B1 lead telluride, -1.5% biaxial strain in the (110) plane, other dimensions held
functional: GFN1-xTB (tight binding)
energy difference ΔE with respect to the unstrained lattice: 10.11 meV per atom
half-trace of the in-plane stress tensor (compression negative): -3.595 GPa

GeSi2O6 (C2), +1.6% uniaxial strain along [001], other dimensions held
functional: MACE-MPA-0 (machine-learned potential)
energy difference ΔE with respect to the unstrained lattice: 1.105 meV per atom
uniaxial stress (tension positive): 1.612 GPa

Hf2Zr3O10 (R-3m), -1.5% biaxial strain in the (11-20) plane
functional: SevenNet-l3i5+D3(BJ) (machine-learned potential)
energy difference ΔE with respect to the unstrained lattice: 5.544 meV per atom
half-trace of the in-plane stress tensor (compression negative): -5.324 GPa

Ti4CN3 (Pm-3m), +1% uniaxial strain along [110]
functional: GFN1-xTB (tight binding)
energy difference ΔE with respect to the unstrained lattice: 1.031 meV per atom
uniaxial stress (tension positive): 2.908 GPa

MgZnO2 (Cm), -1% biaxial strain in the (001) plane
functional: PET-MAD-S 1.6+D3(BJ) (machine-learned potential)
energy difference ΔE with respect to the unstrained lattice: 1.561 meV per atom
half-trace of the in-plane stress tensor (compression negative): -2.150 GPa

ordered WS0.25Se1.75 (P3m1), +1.2% uniaxial strain along [1-100]
functional: GFN1-xTB (tight binding)
energy difference ΔE with respect to the unstrained lattice: 1.465 meV per atom
uniaxial stress (tension positive): 2.081 GPa

ordered Na0.4Li0.6F (I4/mmm), -3% biaxial strain in the (001) plane
functional: PBEsol
energy difference ΔE with respect to the unstrained lattice: 7.693 meV per atom
half-trace of the in-plane stress tensor (compression negative): -4.355 GPa

ordered In0.5Ga0.5As (P3m1), +3% biaxial strain in the (11-20) plane, other dimensions held
functional: PBE
energy difference ΔE with respect to the unstrained lattice: 17.66 meV per atom
half-trace of the in-plane stress tensor (compression negative): 3.450 GPa

Sn6GeSi9 (R3m), -1.5% uniaxial strain along [11-20], other dimensions held
functional: PBE
energy difference ΔE with respect to the unstrained lattice: 2.161 meV per atom
uniaxial stress (tension positive): -1.604 GPa

trigonal tellurium, -3% uniaxial strain along [1-100]
functional: LDA
energy difference ΔE with respect to the unstrained lattice: 3.207 meV per atom
uniaxial stress (tension positive): -1.085 GPa

monoclinic silver carbonate, +3.6% shear strain between [100] and [010]
functional: PBE+D3
energy difference ΔE with respect to the unstrained lattice: 0.402 meV per atom
shear stress τ: 0.271 GPa

α-quartz silica (P3221), -3% biaxial strain in the (0001) plane, other dimensions held
functional: PET-MAD-S 1.6 (machine-learned potential)
energy difference ΔE with respect to the unstrained lattice: 6.978 meV per atom
half-trace of the in-plane stress tensor (compression negative): -3.131 GPa

Ti4PtNi3Si4 (Pm), +2.4% biaxial strain in the (001) plane
functional: r²SCAN
energy difference ΔE with respect to the unstrained lattice: 15.84 meV per atom
half-trace of the in-plane stress tensor (compression negative): 7.591 GPa

Bi2Te2Se, freestanding sheet, -2% biaxial strain in its plane
functional: r2SCAN+D3(BJ)
energy difference ΔE with respect to the unstrained lattice: 7.106 meV per atom
average in-plane stress (tensile positive): -1.802 N/m

Ba2VRuO6 (P4/mmm), +3.6% shear strain between [100] and [001]
functional: PET-OMat-S (machine-learned potential)
energy difference ΔE with respect to the unstrained lattice: 4.994 meV per atom
shear stress τ: 3.448 GPa

ordered InGa0.5Al0.5O3 (P-6m2), -4.5% biaxial strain in the (0001) plane, other dimensions held
functional: PBE
energy difference ΔE with respect to the unstrained lattice: 69.22 meV per atom
half-trace of the in-plane stress tensor (compression negative): -23.21 GPa

ZrTiS4 (I-4m2), +1% biaxial strain in the (110) plane
functional: PBEsol
energy difference ΔE with respect to the unstrained lattice: 0.777 meV per atom
half-trace of the in-plane stress tensor (compression negative): 0.712 GPa

cubic perovskite sodium tantalate, +3% shear strain between [110] and [001]
functional: r2SCAN+SOC
energy difference ΔE with respect to the unstrained lattice: 2.946 meV per atom
shear stress τ: 2.570 GPa

GaAlNP (P3m1), -3% biaxial strain in the (10-10) plane
functional: r2SCAN+rVV10
energy difference ΔE with respect to the unstrained lattice: 21.45 meV per atom
half-trace of the in-plane stress tensor (compression negative): -7.710 GPa

HfSnO4 (Cmmm), -0.8% biaxial strain in the (100) plane
functional: LDA
energy difference ΔE with respect to the unstrained lattice: 2.911 meV per atom
half-trace of the in-plane stress tensor (compression negative): -4.689 GPa

B27 titanium monosilicide, +3% biaxial strain in the (010) plane
functional: MACE-MPA-0 (machine-learned potential)
energy difference ΔE with respect to the unstrained lattice: 19.25 meV per atom
half-trace of the in-plane stress tensor (compression negative): 6.555 GPa

ordered Ga0.75Al0.25As0.25Sb0.75 (R3m), +3% biaxial strain in the (0001) plane, other dimensions held
functional: PBEsol
energy difference ΔE with respect to the unstrained lattice: 19.20 meV per atom
half-trace of the in-plane stress tensor (compression negative): 3.611 GPa

Sr2WO5 (Pnma), +3% biaxial strain in the (001) plane, other dimensions held
functional: PBE
energy difference ΔE with respect to the unstrained lattice: 13.06 meV per atom
half-trace of the in-plane stress tensor (compression negative): 4.655 GPa

SnSi5C6 (P3m1), +1% uniaxial strain along [0001]
functional: PET-OMat-S (machine-learned potential)
energy difference ΔE with respect to the unstrained lattice: 1.699 meV per atom
uniaxial stress (tension positive): 4.655 GPa

NaCl-type lanthanum nitride, +4.5% shear strain between [110] and [001]
functional: PBEsol
energy difference ΔE with respect to the unstrained lattice: 8.007 meV per atom
shear stress τ: 3.157 GPa

Na2SiO3 (sodium metasilicate) (Cmc21), -2.4% biaxial strain in the (010) plane
functional: PBEsol+D3
energy difference ΔE with respect to the unstrained lattice: 5.014 meV per atom
half-trace of the in-plane stress tensor (compression negative): -2.757 GPa

CdI2-type hafnium disulfide, +2.4% biaxial strain in the (0001) plane
functional: PET-MAD-S 1.6+D3(BJ) (machine-learned potential)
energy difference ΔE with respect to the unstrained lattice: 12.33 meV per atom
half-trace of the in-plane stress tensor (compression negative): 3.560 GPa

ordered RbCaAs0.5Sb0.5 (P4mm), +1.5% biaxial strain in the (001) plane, other dimensions held
functional: PBEsol+D3(BJ)
energy difference ΔE with respect to the unstrained lattice: 2.365 meV per atom
half-trace of the in-plane stress tensor (compression negative): 0.754 GPa

InAlPSb (P-4m2), -1% uniaxial strain along [100]
functional: SevenNet-l3i5 (machine-learned potential)
energy difference ΔE with respect to the unstrained lattice: 0.553 meV per atom
uniaxial stress (tension positive): -0.637 GPa

hexagonal close-packed technetium, +2.4% uniaxial strain along [1-100], other dimensions held
functional: r²SCAN
remark: doubtful
energy difference ΔE with respect to the unstrained lattice: 11.16 meV per atom

TiWO5 (Pmn21), +2.4% biaxial strain in the (001) plane
functional: PBE
energy difference ΔE with respect to the unstrained lattice: 9.728 meV per atom
half-trace of the in-plane stress tensor (compression negative): 4.733 GPa

wurtzite ZnS (P63mc), -1.2% biaxial strain in the (0001) plane
functional: PBE+D3
energy difference ΔE with respect to the unstrained lattice: 3.410 meV per atom
half-trace of the in-plane stress tensor (compression negative): -1.975 GPa